Simulation summary

the study of a defect (r2SCAN, along one configuration coordinate) predicts that the point defect Ti$_{Ga}$ in monoclinic Ga$_2$Ag$_2$SeS$_3$ (C2) has a width of the defect's emission band at half its height, at 300 K of 0.29 eV and a defect's Huang-Rhys factor of 6.7.
the study of a defect (r2SCAN, along one configuration coordinate) predicts that the point defect Cu$_{Mg}$ in tetragonal Sn$_2$BeMgP$_4$ (I$\bar{4}$) has a width of the defect's emission band at half its height, at 300 K of 0.21 eV and a defect's Huang-Rhys factor of 3.9.
the study of a defect (r2SCAN, along one configuration coordinate) predicts that the point defect Zr$_{Ta}$ in rhombohedral NbTaLi$_2$O$_6$ (R3) has a width of the defect's emission band at half its height, at 300 K of 0.73 eV and a defect's Huang-Rhys factor of 23.7.
the study of a defect (r2SCAN, along one configuration coordinate) predicts that the point defect Ge$_{Ta}$ in monoclinic TaLi$_5$O$_5$ (C2/m) has a width of the defect's emission band at half its height, at 300 K of 0.82 eV and a defect's Huang-Rhys factor of 22.6.
the study of a defect (r2SCAN, along one configuration coordinate) gives Co on Al's site in Al17O21N3 (P1) a width of the defect's emission band at half its height, at 300 K of 0.74 eV and a defect's Huang-Rhys factor of 14.2.
the study of a defect (r2SCAN, along one configuration coordinate) predicts that the point defect Rh$_{Ge}$ in monoclinic Cu$_2$GeO$_3$ (Cc) has a width of the defect's emission band at half its height, at 300 K of 0.31 eV and a defect's Huang-Rhys factor of 8.1.
the study of a defect (r2SCAN, along one configuration coordinate) predicts that the point defect Ho$_{Hf}$ in tetragonal HfSr$_2$O$_4$ (P4$_2$/ncm) has a width of the defect's emission band at half its height, at 300 K of 0.61 eV and a defect's Huang-Rhys factor of 24.7.
the study of a defect (r2SCAN, along one configuration coordinate) gives the point defect Y$_{Te}$ in alpha-TeO$_2$ (P4$_1$2$_1$2) a width of the defect's emission band at half its height, at 300 K of 0.60 eV and a defect's Huang-Rhys factor of 14.8.
the study of a defect (r2SCAN, along one configuration coordinate) gives Pd on Ge's site in HfGeO4 (I41/a) a width of the defect's emission band at half its height, at 300 K of 0.68 eV and a defect's Huang-Rhys factor of 15.7.
the study of a defect (r2SCAN, along one configuration coordinate) predicts that the point defect Mo$_{Bi}$ in orthorhombic Bi$_4$O$_4$Se$_3$ (Amm2) has a width of the defect's emission band at half its height, at 300 K of 0.50 eV and a defect's Huang-Rhys factor of 19.4.
the study of a defect (r2SCAN, along one configuration coordinate) gives the point defect Ga$_{Ge}$ in α-Ge$_3$N$_4$ a width of the defect's emission band at half its height, at 300 K of 0.53 eV and a defect's Huang-Rhys factor of 12.3.
the study of a defect (r2SCAN, along one configuration coordinate) predicts that the point defect Zn$_{Ga}$ in monoclinic GaCdCuS$_3$ (Cm) has a width of the defect's emission band at half its height, at 300 K of 0.14 eV.